First-principles data

La4As3 (I-43d, #220), at the r2SCAN equilibrium geometry by HSE (remark: without dispersion, so weakly bound layers or chains may lie too far apart) → product ρλ of resistivity and mean free path (constant mean free path) 22.9 ×10⁻¹⁶ Ω m²
one Y atom on free-standing monolayer 1H-WS2 with a vacancy of one W and three of its S neighbours (cut from the upper face), at its deepest site by r2SCAN+rVV10 → height above the sheet's mid-plane 0.53 Å, Bader charge of Y 1.64 e, Hirshfeld moment of Y 0.08 μB, net spin moment 1 μB, shortest Y-S distance 2.73 Å, shortest Y-W distance 3.20 Å
TiO2 in the rutile structure with Ti partially replaced by Al and Sb (2 and 2, respectively, in 8 formula units), lowest arrangement found, stress-free, space group Cmmm, the ideal rutile cell's axes a ≤ b by r2SCAN+rVV10 (remark: this method missed its lab check; undoped rutile TiO2 comes out much too soft) → soft-mode frequency along a 208 cm-1, soft-mode frequency along b 208 cm-1, soft-mode frequency along c 137 cm-1, soft-mode share of the ionic permittivity along a 0.15, soft-mode share of the ionic permittivity along b 0.15, soft-mode share of the ionic permittivity along c 0.70
added ruthenium atom in amorphous SiOₓ at x = 1.5, +2 charge state, Fermi level at the middle of the gap, averaged over supercells using the most stable site in each by HSE06 on r2SCAN geometries (remark: not checked against measurements; the glass is a bond-switching model; the glass settled further in some cells) → solution energy (against a free Ru atom) -1.05 eV
SnO2 (tetragonal, P42/mnm) with 1.56% H occupancy of the O site (8.6×10²⁰ cm⁻³), periodically repeated neutral dopants, lattice constants fixed at the undoped r2SCAN values, no SOC by TASK on r2SCAN geometries (remark: not checked against measurements) → Fermi level above the conduction band edge (undoped host with as many electrons in jellium) 1.040 eV
Ir/Ir(111), single adatom at an A-type step with alternating Ir and Ti edge atoms by transition-state theory on RPBE with r2SCAN+rVV10's prefactor (remark: the same calculation in r2SCAN+rVV10 missed its lab check on barriers; the added element's arrangement is assumed; the prefactor is assumed, and may be tenfold off) → rate per path of descending the step by exchange (25 °C) 4.1e+09 s⁻¹, rate per path of descending the step by exchange (100 °C) 1.5e+10 s⁻¹, rate per path of descending the step by exchange (250 °C) 6.4e+10 s⁻¹
In3AlAs4 (P-43m, #215), Ru_Al center, ordered phase of the alloy by G0W0 from r2SCAN + r2SCAN+rVV10 relaxation energies (remark: spin-orbit coupling matters here, and is left out; less sure for a partly filled d or f shell; not converged with the cell's size; not checked against measurements) → transition level above valence band (+1/0) 0.91 eV
methylated amorphous SiO2 (a model of SiOCH), with 2.8 Si-CH3 and 1.4 OH per nm², carrying the product of O-H* + Ru(cymene)(chd) → O-Ru(cymene)(chd·H)*, H2 adsorbed, cell footprint 1.45 nm² by transition-state theory on optB88-vdW//r2SCAN+rVV10 (remark: not checked against measurements; one patch of a glass that a learned potential made; the slab may have a lower form) → Arrhenius activation energy of molecular desorption (250 °C) 0.02 eV, log10 of the rate constant of molecular desorption in s⁻¹ (150 °C) 12.6, log10 of the rate constant of molecular desorption in s⁻¹ (250 °C) 12.7, log10 of the rate constant of molecular desorption in s⁻¹ (350 °C) 12.7, log10 of the rate constant of molecular desorption in s⁻¹ (450 °C) 12.7
5-fold site of α-AlF3(01-12), reaction Al* + 3 F* + 2 CH3SH(g) → Al vacancy + AlF(SCH3)2(g) + 2 HF(g) at a top Al atom (originally bonded to 5 F), simulation cell with a 1.92 nm² cross-section parallel to the surface by RPBE//r2SCAN+rVV10 (remark: r2SCAN+rVV10 missed its lab check on which materials etch) → overall reaction energy per atom removed 4.68 eV
B-for-Si substitution at the CoSi2(111)/3C-SiC(111) coincidence-lattice interface with Si/Si terminations, solute coverage 1 atom per 1.10 nm², 9:13 coincidence cell, 13.9° rotation, SiC strained 1.5% and 1.5% by GGA-PBEsol (remark: the same calculation in r2SCAN missed its lab check; an idealized interface, with no sites tried inside the SiC; includes a transfer of charge that parted faces wouldn't have) → Rice-Wang change in the work of separation per solute atom (negative if embrittling) (solute on the SiC fracture surface) 0.49 eV
fourth transition state in the aqueous cleavage of the Si-N bond of Si(NHSiH3)2F-NHSiH3 (a cluster model of silicon nitride) by water (helped by H2PO4⁻), 3 further explicit waters, etchant at 1 mol/L, associative path; at this point: Si-N breaks by ωB97M-V/SMD//B3LYP-D4 → Si-N Wiberg bond order (bond to the leaving group) 0.14, intrinsic atomic orbital charge on the central Si 1.85 e, intrinsic atomic orbital charge on the leaving N -0.99 e
dicobalt hexacarbonyl tert-butylacetylene adsorbed on bare bixbyite In2O3(111), coverage 0.56 per nm², reacted: 2 of its C on 1 O, 1 of its Co on 1 O, 2 of its O on 1 In, rearranged, and in the adsorbate 2 Co-C bonds opened and 1 C-C, 1 Co-O and 1 Co-C bonds formed, and in the surface 3 In-O bonds opened by RPBE-D3//r2SCAN+rVV10 (remark: not checked against measurements; electrons probably enter the slab's conduction band, so it's sensitive to the cell and method; other products may be lower) → reactive adsorption energy from the gas (negative if exothermic) -2.04 eV
wurtzite AlN with Ca on 8.33% of the cation sites and Hf on 8.33% of the cation sites, (0001) film at 0% biaxial strain, one quasi-random Al40Ca4Hf4N48 cell, single domain by r2SCAN+rVV10 → clamped-ion piezoelectric constant e33 -0.46 C/m², internal-strain part of the piezoelectric constant e33 2.19 C/m², clamped-ion elastic constant C33 420 GPa
diamond (C), Ce_C center by DD-RSH-CAM (remark: not converged with the cell's size; less sure for a partly filled d or f shell; not checked against measurements) → transition level above valence band (+2/+1) 0.83 eV, transition level below conduction band (+2/+1) 4.73 eV, transition level above valence band (+1/0) 1.48 eV, transition level below conduction band (+1/0) 4.08 eV, transition level above valence band (0/-1) 4.94 eV, transition level below conduction band (0/-1) 0.62 eV
amorphous mixed oxide of indium, gallium and zinc in the atomic proportions 1:3:6, Zn atom (bonded to 4 O at 1.92 to 2.03 Å), melt-quench model no. 4, without defects by r²SCAN (remark: such values missed their lab check; a learned potential made the glass) → quadrupole coupling C_Q of ⁶⁷Zn 15.8 MHz, field-gradient asymmetry η 0.81
Nb,N-codoped monoclinic HfO2 (P21/c) with Nb on 6.25% of cation sites and N on 3.12% of anion sites, zero pressure, one Hf30Nb2O62N2 SQS by r2SCAN+rVV10 → monoclinic angle 99.4 degrees, volume per cation site 34.17 Å³
cementite-type Pd3P, at the r2SCAN equilibrium geometry, lattice constants ordered c < a < b by GGA-PBEsol → mean Fermi velocity 4.80 ×10⁵ m/s
Σ11 (113)[1-10] symmetric tilt grain boundary in rock-salt TaC by GGA-PBEsol (remark: not checked against measurements) → grain boundary energy 1.833 J/m²
the gas-phase dissociation CS → C + S by ωB97M-V//ωB97X-D3(BJ) (remark: not checked against measurements) → bond dissociation energy at 0 K 7.35 eV
La-doped ZnO (P63mc, 2.78% of Zn sites substituted, 1.2×10²¹ cm⁻³), periodically repeated neutral dopants, lattice constants fixed at the undoped r2SCAN values, no SOC by LAK on r2SCAN geometries (remark: not checked against measurements) → number of free electrons per dopant 1
pseudomorphic Pt overlayer on bare WC(0001)-W, 3 ML coverage by r2SCAN+rVV10 → work function 5.76 eV, shortest distance from the first layer to substrate W 2.68 Å, Bader charge per atom of the first layer -0.43 e, magnitude of the top layer's Hirshfeld spin moment per atom 0.35 μB, top layer's d-band centre relative to the Fermi level -2.11 eV
HfZrO4 (Pc, #7), La_Zr center, -1 charge state, polar o-phase, Hf and Zr ordered on alternate (001) planes by r²SCAN (remark: such values missed their lab check, which had only other elements; the frozen core may make Hf's shifts 10 to 20% too large) → initial-state Hf 4f binding-energy shift from the perfect crystal (one atom 3.5 Å from the defect's centre, the lower in value of 2 sorts there) -0.27 eV, initial-state Hf 4f binding-energy shift from the perfect crystal (mean over 2 atoms 3.5 Å from the defect's centre, the higher in value of 2 sorts there) -0.18 eV, initial-state Hf 4f binding-energy shift from the perfect crystal (one atom 3.6 Å from the defect's centre) -0.16 eV, initial-state Hf 4f binding-energy shift from the perfect crystal (one atom 3.7 Å from the defect's centre) -0.29 eV
conversion of BO* to B* + O* on a δ-Ni2Si(100) slab terminated by its Ni layer (bulk axes b < a < c) by rev-vdW-DF2 (remark: not checked against measurements) → reaction energy (each species adsorbed separately) 1.42 eV
CH3NCHCH(ads) → CH3NCHC(ads) + H(ads) on CoSi(100) with mixed Co/Si termination by harmonic transition-state theory on RPBE//rev-vdW-DF2 (remark: the barrier may be too low, as DFT didn't follow the whole path) → log10 of the forward rate constant in s⁻¹ (200 °C) 6.2, log10 of the forward rate constant in s⁻¹ (300 °C) 7.4, log10 of the forward rate constant in s⁻¹ (400 °C) 8.3, log10 of the backward rate constant in s⁻¹ (300 °C, per site at unit coverages) 7.7